Computed values

cubic CaTiO3 (space group Pm-3m) / rev-vdW-DF2 / mean electron mass 0.54 electron masses
Ba2PCl (space group R-3m), -1.6% uniaxial strain along [11-20] / DFT (PBEsol) / lowest optical phonon at the zone centre (negative if imaginary) 74.35 cm⁻¹
monoclinic ordered Cd0.25Zn0.75O (space group Pm) / DFT (PBE) / density 5.742 g/cm³ / mean distance to the nearest neighbour 2.021 Å / lattice constant a 5.452 Å / lattice constant b 3.355 Å / lattice constant c 5.889 Å / β of the conventional cell 90.37 °
orthorhombic silicon(IV) oxide (space group Cmcm), (100) plane strained biaxially by +1%, remaining dimensions unchanged / DFT (PBEsol) / mean electron mass 0.61 electron masses [experiment: SiO2 (amorphous): electron mass 0.5 m_e (film, tunnelling effective mass, thermally grown thin oxide, Fowler-Nordheim tunnelling)]
InGa2SbBi2 (space group P3m1), +1.5% biaxial strain in the (0001) plane / vdW-DF-cx / density of states within about 0.2 eV of the Fermi level 0.077 states/eV per atom / energy relative to the unstrained cell 4.209 meV/atom / mean in-plane stress, positive in tension 1.225 GPa
hexagonal rubidium chloride (space group P6_3/mmc) / HSE06@PBE / calculated band gap 5.88 eV [experiment: RbCl (NaCl type, Fm-3m): band gap 8.2 eV]
Sc4AlBN6 (space group P3m1) / PET-OMat-S (machine-learned potential) / volume 12.6 Å³ per atom
cubic AgSn2 (space group Fm-3m) / CHGNet 0.3.0 (machine-learned potential) / elastic constant C11 44.07 GPa / elastic constant C12 47.61 GPa / elastic constant C44 -1.96 GPa
tetragonal PbZnO2 (space group P4mm), -1.2% strain applied along the [110] axis / rev-vdW-DF2 / energy relative to the unstrained cell 1.257 meV/atom / uniaxial stress, positive in tension -2.028 GPa
orthorhombic Hg2Cd2SeSTe2 (space group Pmm2), +0.5% biaxial strain parallel to (001) / PET-OMat-S+D3(BJ) (machine-learned potential) / volume 31.1 Å³ per atom
rhombohedral ordered Mg0.5Zn0.5O (space group R-3m), -1.2% strain applied along the [0001] axis / DFT (PBE) / lattice constant a 3.050 Å / lattice constant c 14.63 Å / density 5.142 g/cm³ / mean distance to the nearest neighbour 2.130 Å / shortest distance from Mg to its first shell of neighbours 2.119 Å / longest distance from Mg to its first shell of neighbours 2.119 Å
hexagonal Pt2Ge (space group P6_3/mmc), at 15 GPa / DFT (PBEsol) / change in volume -6.883 %
monoclinic Mn7SbO12 (space group Cm) / PBE+U / largest spin moment on one atom 4.040 μB
AlMoC2 (space group R-3m), at 9 GPa / DFT (LDA) / volume 9.3 Å³ per atom
BiS2 (space group C2/m), -1.6% uniaxial strain along [100] / DFT (PBE) / mean electron mass 0.35 electron masses
B1 hafnium(III) nitride / DFT (r2SCAN) (remark: without LO-TO splitting) / top optical phonon 500 cm⁻¹